DFT results

formula  space group  system  theory  result  measured
orthorhombic Zr$_3$GeN  Cmcm  -  r²SCAN  net moment 0.00 μB per atom  -
AcSe2  P21/c  -  r2SCAN+rVV10  density 7.52 g/cm³; energy above competing phases -88 meV/atom; cohesive energy 5.16 eV/atom  -
Ta3VP4  Pmm2  -  GGA-PBEsol  net moment 0.00 μB per atom  -
monoclinic Cd$_3$SiO$_4$F$_2$  P2$_1$/m  -  HSE  calculated least direct gap 3.04 eV; calculated band gap with spin-orbit coupling 3.01 eV; density 5.72 g/cm³; energy above competing phases 124 meV/atom  -
tetragonal Sn$_{15}$Cd$_8$TiMg$_8$P$_{32}$  P$\bar{4}$  -  HSEsol  energy of formation -0.27 eV per atom  -
trigonal Bi$_{18}$Zr$_{27}$NaN$_{18}$  P3m1  -  r²SCAN  net moment 0.00 μB per atom  -
triclinic Na$_2$IrO$_6$H$_6$  P$\bar{1}$  -  HSE  calculated band gap 2.19 eV  -
orthorhombic lead aluminate  Ama2  -  r²SCAN  energy of formation -2.70 eV per atom  -
TlIn7P8S32  P-4  -  HSE06+D3  calculated band gap with spin-orbit coupling 2.71 eV; density 3.41 g/cm³; energy above competing phases 14 meV/atom  -
orthorhombic Ta$_{16}$Al$_7$BeO$_{48}$  Cmmm  -  r²SCAN  largest atomic moment 0.18 μB; magnetisation 0.02 T  -
La2Hf3N6  C2/m  (131) surface  r²SCAN  surface energy 0.92 J/m²  -
rhombohedral Be$_4$BO$_4$N  R3m  -  HSEsol  energy of formation -2.58 eV per atom  -
tetragonal pentamolybdenum trisilicide  -  -  r²SCAN  density 8.23 g/cm³; energy above competing phases -28 meV/atom; cohesive energy 5.66 eV/atom; states at Fermi level 0.50 per eV per atom  density = 8.24 g/cm³ (tetragonal)
orthorhombic SnCd$_4$Mg$_{10}$Te$_{16}$  Imm2  -  r2SCAN+rVV10  volume 34.1 Å³ per atom  -
orthorhombic Cd$_2$I$_2$BrCl (010)  Cmc2$_1$  -  r²SCAN  ionization potential 6.60 eV  -
orthorhombic SnHgCu$_2$Te$_4$  Pmn2$_1$  -  r2SCAN+rVV10  density 6.69 g/cm³; energy above competing phases 10 meV/atom; cohesive energy 2.97 eV/atom; states at Fermi level 0.00 per eV per atom  SnHgCu2Te4 (tetragonal, I-42m): density = 6.66 g/cm³ (directly measured density)